Calculated properties

third transition state (TS3) in the aqueous H2O2 oxidation of the Ga-As bond of the Ga(OH)2(H2O)-AsH2 cluster model of GaAs, 4 further explicit waters, etchant at 1 mol/L, multistep oxidation; at this point: Ga-O forms and Ga-As breaks; ωB97M-V/SMD//B3LYP-D4; Ga-O Wiberg bond order (forming bond): 0.13
first intermediate in the aqueous cleavage of the Ga-O bond of Ga(OH)2(H2O)-OSn(OH)3 (a cluster model of an oxide of In, Ga, Zn or Sn, such as IGZO or ITO) by oxalic acid, 3 further explicit waters, etchant at 1 mol/L, a path on which the metal first binds the new group; at this point: with the bond whole and a new group other than water on the metal; ωB97M-V/SMD//B3LYP-D4; Ga-O Wiberg bond order (bond to the leaving group): 0.44